First-principles data

crystal, space group, case, theory, remark, surface energy [J/m2]
Zn2ZrSc(110) surface, "Fm-3m, No. 225", thickness t = 4.7 Å, OFR2, doubtful: it includes the strain energy of another functional's geometry, 1.5
ordered InP0.5Sb0.5(010) surface, "P21/m, No. 11", thickness t = 5.5 Å, WC, doubtful: it includes the strain energy of another functional's geometry, 0.5
HgCd2Mg2S5(010) surface, "Cm, No. 8", thickness t = 4.1 Å, DFT (r2SCAN), -, 0.4
MnMgSi(100) surface, "P4/nmm, No. 129", thickness t = 9.5 Å, hybrid DFT (HSE06), doubtful: it includes the strain energy of another functional's geometry, 1.2
Zr5Zn4Ga, P4/mmm, "(110) surface, 4.4 Å film", DFT (PBEsol), -, 1.7
Mg3S2Se(010) surface, "Cc, No. 9", thickness t = 12.2 Å, DFT (PBEsol), -, 0.6
Fe4YAs2(100) surface, "P42/mnm, No. 136", thickness t = 3.6 Å, HISS, doubtful: it includes the strain energy of another functional's geometry, 1.3
MoV(100) surface, "Pmmn, No. 59", thickness t = 9.2 Å, DFT-LDA, doubtful: it includes the strain energy of another functional's geometry, 3.6